Relaxed structures from a DFT study of the reaction Hf-O + HCl → Hf-Cl + H-O of one molecule with one Hf-O bond in amorphous Hf2Si2O5N2

They can include metastable forms, forms that only their symmetry keeps from distorting, and reference structures, such as a clean host or a free molecule. Many lattices were held, and may come from another functional. Learned potentials proposed many of the starting structures, and made any amorphous part.

A cell of the film with the gas or its products, at a minimum along the reaction's path (1 Cl, 1 H, 20 Hf, 20 N, 50 O and 20 Si atoms), relaxed in r2SCAN+rVV10:
112
Lattice="11.4538 0.45 -0.1206 0.4542 11.0337 -0.2322 -0.1188 -0.2239 11.1051" pbc="T T T"
O 10.356 7.414 -0.217
O 4.338 9.913 -0.188
O 1.925 6.824 -0.139
N 7.436 10.061 -0.116
Hf 5.338 0.273 -0.036
Si 10.376 0.811 0.004
N 7.706 6.621 0.002
N 4.545 7.005 0.291
Si 7.65 4.932 0.485
Hf 3.08 8.392 0.687
O 9.476 1.891 0.836
Hf 10.851 3.933 0.822
Hf 2.277 0.955 0.856
Si 6.144 6.859 0.852
O 0.66 8.631 1.013
O 0.23 0.233 1.099
O 4.195 1.379 1.298
O 2.952 4.319 1.335
O 8.844 4.336 1.421
O 11.569 5.578 1.407
N 6.302 5.249 1.488
Si 7.321 9.51 1.484
Hf 11.236 7.464 1.843
O 6.547 8.123 1.803
N 2.76 10.28 1.852
O 6.223 10.667 1.886
O 6.655 2.614 2.15
O 8.746 9.554 2.196
O 1.765 2.25 2.586
Hf 0.745 10.008 2.587
Hf 8.607 2.344 2.67
Si 2.795 3.586 2.744
O 1.642 7.071 2.748
O 10.543 3.542 2.962
O 4.122 8.46 3.005
Hf 5.482 1.256 3.203
O 4.289 3.112 3.274
Hf 6.029 4.336 3.256
O 10.951 9.118 3.286
Si 3.554 10.007 3.302
N 10.443 0.889 3.592
O 7.61 0.864 3.721
O 10.836 6.513 3.831
O 4.991 5.933 3.876
Hf 9.373 10.313 3.958
N 8.011 3.878 4.086
N 2.113 4.429 4.08
Hf 0.248 1.933 4.182
N 4.079 0.129 4.31
Si 4.486 7.413 4.28
Hf 9.761 4.9 4.41
N 2.135 10.023 4.39
Hf 1.395 6.353 4.53
O 8.191 8.969 4.817
O 5.679 8.151 5.044
O 5.948 2.694 5.158
N 3.06 7.443 5.199
O 1.948 2.234 5.607
N 10.626 3.381 5.576
Si 2.419 3.849 5.63
Si 2.271 8.858 5.712
Si 6.961 8.723 5.797
Hf 2.962 0.433 5.962
O 0.797 8.066 5.991
O 10.305 10.252 5.986
O 8.671 5.369 6.096
Hf 7.9 3.091 6.155
O 3.887 3.927 6.29
O 8.016 1.155 6.545
Si 5.065 2.874 6.533
O 1.612 5.034 6.466
O 6.52 10.086 6.507
O 9.951 7.582 6.691
Si 10.889 8.894 6.73
O 7.348 7.546 6.916
N 2.874 9.874 6.923
O 4.423 1.422 6.955
Si 8.701 6.628 7.153
Si 10.811 3.477 7.275
N 6.286 3.132 7.677
O 11.187 4.942 7.811
H 5.911 7.403 7.759
Hf 9.538 0.553 7.891
N 9.251 3.09 7.887
Hf 6.278 0.566 7.95
O 0.544 2.051 8.015
Si 1.151 5.253 8.094
Cl 4.66 7.274 8.222
O 11.079 9.56 8.203
O 0.771 6.77 8.424
N 8.753 5.891 8.677
N 8.448 10.972 8.69
O 5.38 10.538 8.833
Hf 3.443 9.912 8.929
O 2.212 4.613 9.079
Si 8.867 4.205 9.152
O 8.703 8.355 9.279
Si 6.025 3.254 9.435
N 10.705 1.079 9.573
Si 0.735 1.448 9.566
N 2.189 0.615 9.818
O 5.838 1.659 9.836
O 4.762 4.097 9.913
Si 8.587 9.841 9.925
Hf 0.336 7.897 10.019
O 2.072 8.878 9.984
N 7.484 3.809 10.104
Si 8.801 6.925 10.063
O 10.08 4.274 10.206
O 10.039 10.115 10.715
Hf 3.249 5.117 10.785
O 0.832 2.334 10.999

A cell of the film with the gas or its products, at a minimum along the reaction's path (1 Cl, 1 H, 20 Hf, 20 N, 50 O and 20 Si atoms), relaxed in r2SCAN+rVV10:
112
Lattice="11.4538 0.45 -0.1206 0.4542 11.0337 -0.2322 -0.1188 -0.2239 11.1051" pbc="T T T"
O 10.398 7.415 -0.229
O 4.382 9.806 -0.229
N 7.442 10.052 -0.158
Si 10.38 0.807 -0.025
N 7.79 6.599 0.007
N 4.709 7.035 0.174
Si 7.685 4.898 0.466
Hf 3.049 8.471 0.679
Hf 2.255 0.986 0.811
O 9.457 1.867 0.804
Hf 10.884 3.924 0.804
Si 6.29 6.856 0.879
O 0.684 8.613 1.019
O 0.22 0.249 1.092
O 4.192 1.358 1.247
O 2.988 4.371 1.297
O 8.87 4.302 1.403
O 11.595 5.579 1.369
N 6.349 5.254 1.488
Si 7.356 9.539 1.455
Hf 11.235 7.457 1.843
O 6.619 8.134 1.818
N 2.753 10.302 1.815
O 6.226 10.666 1.842
O 6.659 2.633 2.13
O 8.784 9.607 2.151
O 1.761 2.305 2.535
Hf 8.62 2.341 2.645
Hf 0.73 10.017 2.579
Si 2.804 3.625 2.709
O 1.643 7.056 2.729
O 10.561 3.543 2.939
O 4.119 8.467 2.937
Hf 5.481 1.258 3.149
O 4.292 3.119 3.228
Hf 6.042 4.332 3.259
O 10.951 9.121 3.281
Si 3.554 10.022 3.264
N 10.435 0.9 3.575
O 7.595 0.872 3.692
O 4.982 5.947 3.816
O 10.842 6.51 3.807
Hf 9.36 10.326 3.953
N 8.03 3.88 4.062
N 2.143 4.462 4.059
Hf 0.259 1.931 4.159
Si 4.491 7.428 4.236
N 4.082 0.14 4.268
N 2.133 10.04 4.343
Hf 9.778 4.892 4.397
Hf 1.403 6.374 4.524
O 8.168 8.996 4.779
O 5.685 8.166 4.982
O 5.957 2.742 5.127
N 3.065 7.481 5.149
O 1.964 2.26 5.572
N 10.642 3.361 5.551
Si 2.438 3.873 5.608
Si 2.273 8.888 5.681
Si 6.961 8.686 5.791
Hf 2.975 0.466 5.932
O 0.812 8.074 5.975
O 10.308 10.246 5.965
Hf 7.918 3.092 6.134
O 8.707 5.332 6.09
O 3.898 3.94 6.284
O 8.023 1.15 6.509
Si 5.085 2.894 6.511
O 1.631 5.054 6.457
O 6.523 10.063 6.491
O 9.994 7.552 6.663
Si 10.894 8.887 6.704
O 7.399 7.517 6.845
O 4.453 1.432 6.913
N 2.826 9.945 6.878
Si 8.715 6.618 7.123
Si 10.83 3.455 7.25
N 6.308 3.134 7.654
O 11.195 4.926 7.772
Hf 6.278 0.541 7.914
Hf 9.546 0.555 7.865
N 9.271 3.068 7.869
O 0.565 2.027 7.98
Si 1.144 5.253 8.08
O 11.088 9.557 8.175
Cl 4.093 7.374 8.308
O 0.759 6.757 8.45
N 8.787 5.878 8.654
N 8.457 10.962 8.658
O 5.35 10.533 8.791
Hf 3.452 9.795 8.866
Si 8.889 4.194 9.128
O 2.156 4.551 9.085
O 8.745 8.341 9.26
Si 6.045 3.237 9.405
N 10.721 1.072 9.547
Si 0.769 1.415 9.529
N 2.217 0.583 9.807
O 5.845 1.644 9.807
O 4.778 4.089 9.873
Si 8.601 9.83 9.89
Si 8.857 6.908 10.034
Hf 0.325 7.936 10
N 7.499 3.798 10.08
O 1.979 9.023 10.076
O 10.09 4.267 10.196
H 4.732 7.207 10.326
Hf 3.242 5.094 10.696
O 10.061 10.098 10.679
O 1.92 6.647 10.925
Hf 5.198 0.02 11.015
O 0.848 2.334 10.954

A cell of the film after the reaction (1 Cl, 1 H, 20 Hf, 20 N, 50 O and 20 Si atoms), relaxed in r2SCAN+rVV10:
112
Lattice="11.4538 0.45 -0.1206 0.4542 11.0337 -0.2322 -0.1188 -0.2239 11.1051" pbc="T T T"
O 1.938 6.842 -0.161
O 10.321 7.388 -0.203
O 4.332 9.896 -0.214
N 7.427 10.038 -0.149
Hf 5.312 0.243 -0.012
Si 10.396 0.79 -0.006
N 7.686 6.58 -0.022
N 4.547 6.99 0.355
Si 7.644 4.891 0.469
Hf 3.071 8.358 0.725
Hf 2.271 0.937 0.845
O 9.48 1.866 0.815
Hf 10.866 3.919 0.813
Si 6.154 6.837 0.866
O 0.597 8.601 1.039
O 0.233 0.22 1.108
O 4.198 1.36 1.301
O 2.964 4.322 1.303
O 8.849 4.308 1.402
O 11.568 5.574 1.397
N 6.313 5.222 1.49
Si 7.344 9.498 1.462
O 6.588 8.108 1.802
N 2.755 10.266 1.846
Hf 11.194 7.448 1.864
O 6.241 10.664 1.854
O 6.661 2.598 2.142
O 8.778 9.562 2.154
O 1.772 2.256 2.569
Hf 0.737 9.982 2.588
Hf 8.615 2.321 2.654
Si 2.804 3.593 2.717
O 1.632 7.072 2.731
O 10.551 3.522 2.949
O 4.121 8.454 2.988
Hf 5.487 1.248 3.202
O 4.297 3.109 3.256
Hf 6.035 4.329 3.258
O 10.949 9.098 3.321
Si 3.551 10.003 3.297
N 10.437 0.872 3.582
O 7.608 0.849 3.718
O 10.84 6.494 3.834
O 5.015 5.939 3.882
Hf 9.368 10.287 3.955
N 8.024 3.861 4.074
N 2.138 4.439 4.062
Hf 0.255 1.905 4.165
N 4.08 0.124 4.303
Si 4.494 7.419 4.28
Hf 9.781 4.872 4.403
N 2.132 10.023 4.378
Hf 1.409 6.358 4.52
O 8.175 8.937 4.762
O 5.662 8.193 5.036
O 5.961 2.663 5.143
N 3.06 7.458 5.184
O 1.953 2.239 5.589
N 10.636 3.343 5.566
Si 2.432 3.853 5.612
Si 2.259 8.865 5.709
Si 6.982 8.662 5.796
Hf 2.951 0.444 5.96
O 0.799 8.049 5.985
O 10.289 10.212 5.982
Hf 7.926 3.099 6.138
O 8.696 5.296 6.104
O 3.899 3.896 6.279
Si 5.075 2.843 6.517
O 1.633 5.038 6.455
O 6.607 10.047 6.525
O 8.031 1.139 6.55
O 9.983 7.518 6.679
Si 10.884 8.852 6.721
O 7.395 7.487 6.853
N 2.78 9.933 6.917
O 4.456 1.38 6.951
Si 8.707 6.583 7.138
Si 10.831 3.452 7.267
N 6.306 3.099 7.655
Hf 6.398 0.598 7.848
O 11.206 4.921 7.787
Hf 9.595 0.517 7.893
N 9.272 3.055 7.878
O 0.567 2.025 8.002
Si 1.161 5.25 8.084
O 11.069 9.535 8.191
O 0.756 6.757 8.435
Cl 4.296 7.503 8.374
H 5.753 9.421 8.61
N 8.761 5.852 8.671
N 8.48 10.971 8.687
O 5.47 10.348 8.771
Hf 3.312 9.764 8.927
Si 8.869 4.166 9.144
O 2.203 4.592 9.078
O 8.706 8.336 9.268
Si 6.016 3.2 9.414
N 10.756 1.04 9.565
Si 0.785 1.426 9.553
O 5.774 1.574 9.739
N 2.25 0.604 9.811
O 4.767 4.052 9.907
Si 8.599 9.825 9.914
Si 8.781 6.896 10.046
Hf 0.294 7.862 10.039
N 7.48 3.742 10.094
O 1.931 8.983 10.097
O 10.083 4.236 10.197
Hf 3.272 5.13 10.75
O 10.048 10.096 10.701
O 0.843 2.31 10.99

A cell of the film with the gas or its products, at a minimum along the reaction's path (1 Cl, 1 H, 20 Hf, 20 N, 50 O and 20 Si atoms), relaxed in r2SCAN+rVV10:
112
Lattice="11.173 -0.1768 -0.0694 -0.1798 10.9036 -0.0753 -0.0705 -0.0753 11.4822" pbc="T T T"
Si 7.141 10.21 -0.101
O 7.719 0.88 0.123
H 10.154 2.06 0.291
O 3.353 8.689 0.303
O 4.846 5.011 0.467
O 9.623 6.148 0.481
N 5.761 7.542 0.6
Hf 9.819 8.279 0.701
O 4.196 0.264 1.007
N 6.609 3.305 1.049
O 0.695 4.656 0.963
Hf 3.807 6.699 1.116
O 10.352 10.162 1.083
Si 7.484 1.929 1.386
O 6.906 9.857 1.535
O 1.416 1.425 1.759
Si 6.712 8.216 1.799
O 9.029 2.171 1.937
O 0.06 7.602 2.04
O 8.27 7.724 2.035
Si 0.404 0.195 2.171
O 3.186 4.939 2.188
Hf 1.869 3.474 2.303
Hf 10.505 5.462 2.338
O 3.646 2.417 2.503
Hf 5.04 3.948 2.452
O 6.652 1.323 2.649
Hf 3.217 0.453 2.739
O 5.803 5.733 2.909
N 3.213 7.553 2.924
N 1.289 10.081 2.902
O 8.739 5.175 3.045
N 11.028 3.562 3.192
Si 9.967 2.261 3.259
O 10.752 0.764 3.359
N 6.21 8.272 3.441
Hf 1.344 8.047 3.603
N 4.316 9.994 3.658
Hf 6.363 10.623 3.66
Hf 7.406 6.395 3.823
Si 4.5 8.239 3.751
O 2.19 3.68 4.336
O 5.398 3.612 4.402
N 0.119 6.381 4.544
O 8.09 10.692 4.537
O 10.741 8.741 4.61
O 9.276 2.266 4.731
N 2.677 0.867 4.857
Hf 0.604 10.713 4.958
O 8.764 7.032 5.287
Si 2.305 2.41 5.369
Hf 0.131 4.312 5.367
Si 10.342 7.391 5.43
O 4.331 7.889 5.356
O 1.966 9.216 5.384
O 5.686 0.743 5.525
Si 8.994 0.843 5.604
Hf 3.776 10.149 5.654
Si 5.661 4.403 5.752
N 6.756 5.726 5.776
O 0.758 2.423 5.884
N 10.37 0.089 6.227
O 4.327 5.332 6.325
O 3.223 2.939 6.595
O 1.701 5.132 6.623
O 7.958 1.402 6.705
Si 6.342 1.555 6.822
O 5.437 9.367 6.824
N 5.903 3.241 6.996
Si 3.131 4.481 7.035
N 10.157 4.708 6.973
Hf 5.539 7.294 6.974
Hf 8.409 5.946 7.183
N 10.311 7.442 7.21
O 3.505 0.014 7.575
Si 10.685 0.369 7.851
O 7.527 7.807 7.884
Hf 0.572 6.179 7.973
O 10.389 1.901 8.136
O 6.009 0.865 8.254
O 7.951 4.062 8.345
O 1.076 0.27 8.365
O 6.121 5.721 8.392
Si 6.307 4.067 8.451
O 1.87 7.566 8.536
O 3.279 4.551 8.628
Hf 4.924 10.086 8.607
O 9.596 10.286 8.672
Hf 9.938 3.586 8.842
O 4.911 7.919 8.848
Si 2.589 0.465 8.863
Hf 9.331 8.395 8.869
O 3.084 1.942 9.28
O 8.958 6.271 9.412
N 0.392 4.949 9.592
Si 3.618 3.4 9.749
N 5.395 3.519 9.837
N 2.974 10.194 9.885
Hf 6.379 7.469 10.193
Hf 1.776 8.217 10.34
O 10.877 8.186 10.393
N 5.591 9.85 10.588
O 9.087 3.809 10.684
Si 8.753 5.354 10.77
N 8.049 8.794 10.761
Cl 10.942 1.649 10.858
O 7.097 5.453 10.907
O 2.573 3.75 10.967
Si 1.385 4.963 10.989
N 2.166 6.441 11.242
Si 6.029 4.197 11.29
Si 3.991 9.996 11.276

A cell of the film with the gas or its products, at a minimum along the reaction's path (1 Cl, 1 H, 20 Hf, 20 N, 50 O and 20 Si atoms), relaxed in r2SCAN+rVV10:
112
Lattice="11.173 -0.1768 -0.0694 -0.1798 10.9036 -0.0753 -0.0705 -0.0753 11.4822" pbc="T T T"
Si 7.16 10.198 -0.104
O 7.794 0.867 0.129
O 3.374 8.685 0.289
O 4.855 5.005 0.454
O 9.632 6.128 0.475
N 5.784 7.54 0.583
Hf 9.835 8.263 0.698
O 0.714 4.66 0.947
O 4.179 0.267 0.994
N 6.609 3.288 1.033
Hf 3.827 6.698 1.106
O 10.354 10.134 1.117
Si 7.472 1.915 1.4
O 6.935 9.848 1.529
O 1.447 1.417 1.757
Si 6.729 8.208 1.79
O 8.954 2.161 2.045
O 0.082 7.591 2.029
O 8.285 7.706 2.029
Si 0.416 0.2 2.172
O 3.2 4.938 2.18
Hf 1.879 3.47 2.289
Hf 10.52 5.454 2.33
Hf 5.05 3.945 2.442
O 3.659 2.419 2.506
O 6.559 1.286 2.597
Hf 3.236 0.455 2.74
O 5.816 5.736 2.891
N 3.229 7.554 2.915
N 1.301 10.084 2.908
O 8.756 5.167 3.05
N 11.05 3.563 3.166
Si 9.983 2.27 3.265
O 10.776 0.778 3.364
N 6.228 8.272 3.434
Hf 1.358 8.045 3.595
Si 4.515 8.238 3.745
N 4.332 9.991 3.657
Hf 6.379 10.621 3.66
Hf 7.419 6.388 3.815
O 2.188 3.664 4.328
O 5.425 3.616 4.392
N 0.131 6.375 4.538
O 8.306 -0.099 4.561
O 10.755 8.74 4.608
O 9.385 2.335 4.787
N 2.691 0.861 4.863
Hf 0.619 10.708 4.964
O 8.775 7.038 5.278
O 4.346 7.885 5.35
Si 2.323 2.405 5.371
Hf 0.126 4.282 5.351
Si 10.357 7.384 5.419
O 1.98 9.209 5.386
O 5.712 0.741 5.523
Si 9.032 0.895 5.612
Si 5.673 4.407 5.744
Hf 3.789 10.143 5.651
N 6.767 5.731 5.774
O 0.788 2.424 5.918
N 10.38 0.1 6.237
O 4.339 5.336 6.316
O 3.259 2.941 6.58
O 1.712 5.121 6.604
O 7.978 1.444 6.697
Si 6.36 1.563 6.815
O 5.457 9.363 6.818
N 5.911 3.245 6.989
Si 3.144 4.479 7.021
N 10.166 4.713 6.958
Hf 5.549 7.294 6.97
Hf 8.424 5.953 7.169
N 10.327 7.438 7.201
O 3.542 0.021 7.569
Si 10.708 0.364 7.862
Hf 0.599 6.179 7.95
O 7.544 7.804 7.881
O 6.046 0.866 8.247
O 10.392 1.883 8.202
O 1.107 0.249 8.315
O 7.955 4.079 8.328
Si 6.312 4.073 8.443
O 6.113 5.727 8.399
O 1.893 7.564 8.52
O 3.285 4.548 8.616
Hf 4.952 10.091 8.603
O 9.625 10.278 8.689
Si 2.606 0.458 8.847
Hf 9.949 3.607 8.807
O 4.94 7.929 8.851
Hf 9.355 8.384 8.867
O 3.09 1.936 9.268
O 8.958 6.272 9.414
N 0.407 4.953 9.574
Si 3.623 3.394 9.734
N 5.4 3.511 9.824
N 2.99 10.187 9.87
Hf 6.411 7.443 10.175
Hf 1.798 8.212 10.326
O 10.898 8.177 10.39
O 9.11 3.793 10.649
N 5.606 9.883 10.59
Si 8.768 5.334 10.762
N 8.067 8.788 10.75
O 7.111 5.431 10.899
H 9.633 1.209 10.986
Cl 10.89 1.527 10.969
O 2.572 3.736 10.952
Si 1.399 4.965 10.975
N 2.192 6.436 11.225
Si 6.033 4.184 11.278
Si 4.001 10 11.267

A cell of the film after the reaction (1 Cl, 1 H, 20 Hf, 20 N, 50 O and 20 Si atoms), relaxed in r2SCAN+rVV10:
112
Lattice="11.173 -0.1768 -0.0694 -0.1798 10.9036 -0.0753 -0.0705 -0.0753 11.4822" pbc="T T T"
Si 7.14 10.208 -0.094
O 7.675 0.884 0.137
O 3.352 8.675 0.291
O 4.839 5.022 0.479
O 9.639 6.149 0.51
N 5.768 7.532 0.618
Hf 9.836 8.293 0.717
O 4.203 0.252 0.981
O 0.681 4.683 0.98
N 6.588 3.307 1.063
Hf 3.795 6.696 1.119
O 10.356 10.174 1.057
Si 7.429 1.913 1.413
O 6.909 9.85 1.54
O 1.429 1.42 1.722
Si 6.725 8.21 1.811
O 8.928 2.17 2.036
O 8.285 7.727 2.041
Si 0.406 0.211 2.141
O 0.071 7.615 2.053
O 3.174 4.932 2.189
Hf 1.853 3.459 2.281
Hf 10.524 5.477 2.408
O 3.638 2.409 2.493
Hf 5.023 3.944 2.472
O 6.532 1.305 2.632
Hf 3.228 0.442 2.717
O 5.801 5.721 2.935
N 3.216 7.547 2.929
N 1.284 10.088 2.891
O 8.739 5.173 3.053
N 11.027 3.551 3.184
O 10.758 0.769 3.339
Si 9.958 2.255 3.263
N 6.224 8.262 3.453
Hf 1.35 8.054 3.612
N 4.321 9.974 3.65
Hf 6.36 10.617 3.661
Hf 7.406 6.386 3.839
Si 4.51 8.222 3.755
O 2.184 3.663 4.324
O 5.374 3.599 4.427
O 8.298 -0.127 4.536
N 0.103 6.345 4.555
O 10.763 8.715 4.624
N 2.721 0.853 4.835
O 9.376 2.297 4.796
Hf 0.618 10.725 4.943
Si 2.346 2.392 5.344
O 8.76 7.018 5.315
Hf 0.101 4.227 5.382
Si 10.342 7.37 5.443
O 4.342 7.864 5.359
O 1.976 9.22 5.376
O 5.699 0.724 5.532
Si 9.029 0.841 5.606
Hf 3.784 10.146 5.644
O 0.794 2.338 5.845
Si 5.668 4.387 5.773
N 6.765 5.707 5.78
N 10.363 0.006 6.207
O 4.337 5.317 6.364
O 3.249 2.928 6.582
O 1.677 5.075 6.627
O 7.971 1.367 6.698
Si 6.363 1.53 6.826
O 5.456 9.345 6.82
N 5.957 3.223 7.01
Si 3.123 4.462 7.041
N 10.141 4.653 7.006
Hf 5.551 7.274 6.974
Hf 8.412 5.917 7.215
N 10.3 7.403 7.228
O 3.531 0.014 7.57
Si 10.708 0.343 7.82
O 10.387 1.894 7.932
O 7.536 7.799 7.914
Hf 0.547 6.131 7.981
O 1.103 0.253 8.298
O 6.03 0.843 8.262
O 6.228 5.678 8.367
O 7.984 3.948 8.53
Si 6.343 4.018 8.486
O 1.852 7.526 8.525
O 3.251 4.533 8.636
Hf 4.933 10.066 8.593
O 9.625 10.284 8.675
O 4.907 7.877 8.841
Si 2.594 0.458 8.853
Hf 9.985 3.466 8.87
Hf 9.336 8.4 8.879
O 3.099 1.928 9.282
O 8.976 6.239 9.428
N 0.349 4.946 9.628
Si 3.602 3.39 9.761
N 5.378 3.522 9.85
N 2.979 10.172 9.864
Hf 6.371 7.494 10.21
Hf 1.773 8.198 10.321
O 10.876 8.172 10.399
N 5.598 9.807 10.579
Cl 10.961 1.85 10.713
O 9.053 3.798 10.839
Si 8.747 5.408 10.807
N 8.056 8.792 10.768
O 7.105 5.436 10.918
O 2.571 3.749 10.984
Si 1.376 4.954 11.001
N 2.162 6.432 11.237
Si 6.008 4.194 11.306
Si 3.989 9.977 11.259
H 9.744 3.321 11.379

A cell of the film after the reaction (1 Cl, 1 H, 20 Hf, 20 N, 50 O and 20 Si atoms), relaxed in r2SCAN+rVV10:
112
Lattice="11.4538 0.45 -0.1206 0.4542 11.0337 -0.2322 -0.1188 -0.2239 11.1051" pbc="T T T"
Si 10.381 0.824 -0.076
O 0.935 2.568 -0.056
N 7.71 6.6 -0.03
N 4.517 6.914 0.16
Si 7.668 4.924 0.519
Hf 3.045 8.343 0.52
O 9.453 1.874 0.774
Hf 10.819 3.893 0.85
Si 6.104 6.8 0.774
Hf 2.232 1.01 0.877
O 0.642 8.607 0.915
O 0.22 0.234 1.047
O 4.215 1.298 1.158
O 2.939 4.21 1.341
Si 7.315 9.418 1.285
O 11.631 5.491 1.41
O 8.872 4.369 1.471
N 6.301 5.236 1.495
O 6.245 10.624 1.619
Hf 11.273 7.394 1.739
O 6.476 8.101 1.685
N 2.804 10.221 1.68
O 8.736 9.501 1.986
O 6.695 2.591 2.136
Hf 0.723 9.937 2.505
O 1.82 2.172 2.712
Hf 8.643 2.212 2.678
O 1.664 7.032 2.652
Si 2.834 3.527 2.788
Hf 5.449 1.172 2.968
O 10.61 3.388 2.981
O 4.178 8.381 2.955
O 4.353 3.043 3.245
O 10.905 9.028 3.152
Si 3.529 9.925 3.172
Hf 6.107 4.29 3.288
N 10.341 0.781 3.519
O 7.52 0.731 3.642
O 10.848 6.468 3.744
Hf 9.307 10.171 3.81
N 4.636 10.994 3.924
N 8.094 3.767 4.04
O 5.242 6.004 4.009
N 2.27 4.462 4.105
N 2.097 9.826 4.152
Hf 0.235 1.723 4.334
Hf 9.826 4.821 4.308
Si 4.494 7.405 4.275
Hf 1.391 6.336 4.437
O 8.022 8.747 4.498
N 3.044 7.377 5.13
O 6.013 3.044 5.22
O 5.466 8.409 5.224
N 10.666 3.425 5.585
Si 2.247 8.836 5.571
Si 2.51 3.996 5.696
Si 7.037 8.631 5.725
O 1.952 2.424 5.763
O 0.753 8.091 5.885
O 9.951 10.013 5.881
Hf 4.744 10.476 5.863
O 8.651 5.3 6.024
Hf 7.946 3.178 6.137
O 6.718 10.116 6.386
Cl 0.267 0.26 6.475
O 8.017 1.219 6.529
O 3.908 3.964 6.487
O 1.64 5.165 6.452
Si 5.106 2.907 6.56
O 10.001 7.438 6.636
Si 10.815 8.828 6.619
O 4.631 1.347 6.709
H 1.8 2.066 6.667
O 7.406 7.501 6.815
N 3.125 9.637 6.788
Si 8.714 6.543 7.095
Si 10.824 3.583 7.295
O 11.129 5.105 7.719
Hf 9.602 0.525 7.751
N 6.301 3.057 7.763
N 9.289 3.104 7.885
Hf 6.432 0.719 7.978
Si 1.125 5.346 8.058
O 11.045 9.588 8.051
O 0.657 2.403 8.18
O 0.768 6.862 8.384
O 5.285 10.604 8.53
N 8.696 5.831 8.637
N 8.501 10.946 8.62
Hf 3.309 9.973 8.84
O 2.182 4.669 9.028
Si 8.852 4.166 9.167
O 8.901 8.298 9.196
N 10.731 1.101 9.493
Si 6.022 3.215 9.5
Si 0.735 1.536 9.578
N 2.175 0.666 9.826
Hf 11.667 8.4 9.825
Si 8.627 9.787 9.808
O 5.904 1.584 9.861
O 1.98 8.886 9.881
O 4.707 3.979 9.955
Si 8.81 6.866 10.013
N 7.484 3.771 10.154
O 10.07 4.266 10.215
O 4.267 9.491 10.624
O 10.062 10.109 10.624
Hf 5.633 10.944 10.663
Hf 3.174 5.044 10.775
N 7.282 9.673 10.762
O 1.753 6.565 10.925
O 10.249 7.096 10.85

A cell of the film after the gas was taken out (20 Hf, 20 N, 50 O and 20 Si atoms), relaxed in r2SCAN+rVV10:
110
Lattice="11.4538 0.45 -0.1206 0.4542 11.0337 -0.2322 -0.1188 -0.2239 11.1051" pbc="T T T"
O 10.375 7.352 -0.242
Si 10.37 0.796 -0.013
N 7.719 6.624 -0.042
N 4.54 6.964 0.151
Si 7.67 4.941 0.486
Hf 3.063 8.365 0.566
O 9.447 1.868 0.803
Hf 10.847 3.91 0.822
Si 6.127 6.842 0.766
Hf 2.238 1.009 0.861
O 0.677 8.61 0.935
O 0.222 0.245 1.088
O 4.208 1.345 1.181
O 2.969 4.282 1.285
Si 7.317 9.479 1.335
O 8.873 4.363 1.424
O 11.637 5.52 1.385
N 6.307 5.264 1.468
O 6.5 8.134 1.698
N 2.796 10.253 1.725
O 6.251 10.683 1.679
Hf 11.289 7.412 1.775
O 6.702 2.622 2.118
O 8.721 9.566 2.068
Hf 0.743 9.947 2.547
O 1.8 2.251 2.579
Hf 8.64 2.283 2.669
Si 2.833 3.584 2.719
O 1.677 7.053 2.677
Hf 5.461 1.242 3.026
O 10.606 3.455 2.956
O 4.166 8.42 2.961
O 4.345 3.097 3.198
O 10.907 9.048 3.176
Si 3.526 9.97 3.208
Hf 6.091 4.337 3.257
N 10.411 0.801 3.566
O 7.567 0.817 3.677
O 10.874 6.462 3.773
Hf 9.36 10.263 3.848
N 4.64 11.038 3.939
N 8.064 3.86 4.021
N 2.257 4.478 4.047
O 5.256 6.043 3.989
Hf 0.295 1.828 4.248
N 2.105 9.873 4.227
Hf 9.813 4.841 4.343
Si 4.506 7.436 4.272
Hf 1.434 6.316 4.466
O 8.127 8.872 4.663
O 6.006 2.894 5.144
N 3.077 7.394 5.157
O 5.493 8.447 5.191
O 1.808 2.314 5.56
N 10.516 3.268 5.562
Si 2.405 3.808 5.607
Si 2.262 8.838 5.604
Si 7.031 8.665 5.777
O 0.793 8.066 5.923
O 10.228 10.201 5.908
Hf 4.687 10.503 5.867
O 8.697 5.324 6.047
Hf 7.951 3.133 6.108
O 3.844 3.849 6.355
O 1.614 5.065 6.398
O 8.007 1.183 6.543
Si 5.084 2.866 6.494
O 6.646 10.117 6.458
O 9.96 7.552 6.637
Si 10.882 8.875 6.653
O 4.639 1.313 6.762
O 7.37 7.486 6.826
N 3.06 9.686 6.835
Si 8.721 6.584 7.101
Si 10.795 3.45 7.242
N 6.289 3.083 7.694
O 11.179 4.932 7.715
Hf 9.604 0.547 7.821
N 9.246 3.073 7.889
Hf 6.422 0.729 7.991
O 0.509 2.039 8.008
Si 1.135 5.255 8.012
O 11.113 9.592 8.103
O 0.726 6.76 8.372
N 8.76 5.861 8.633
O 5.311 10.611 8.611
N 8.525 10.948 8.631
Hf 3.347 9.974 8.877
O 2.194 4.615 9.005
Si 8.873 4.187 9.143
O 8.854 8.321 9.206
Si 6.036 3.259 9.438
Si 0.706 1.463 9.548
N 10.702 1.052 9.556
N 2.163 0.645 9.826
O 5.913 1.634 9.84
Si 8.633 9.799 9.848
O 4.735 4.04 9.894
O 2.029 8.862 9.895
Si 8.829 6.89 10.016
Hf 0.284 7.886 9.957
N 7.488 3.811 10.108
O 10.083 4.272 10.196
Hf 3.207 5.079 10.724
O 4.264 9.566 10.717
O 10.049 10.09 10.687
Hf 5.646 11.008 10.709
N 7.294 9.739 10.814
O 1.777 6.576 10.901
O 0.809 2.35 10.973
